Calculated properties

At the PET-OMat-S (machine-learned potential) level, GeTe (Pnma) shows a ΔH_f of -0.1 eV atom⁻¹. When GeTe (R3m) is measured, the formation enthalpy is -7.8 kcal/mol, or -0.169 eV/atom (298 K).

At the WC level, a (112̄0) slab of Y₂ScAlO₆ (P6̄m2, no. 187) (7.0 Å film) shows a calculated minimum vertical band gap of 3.250 eV.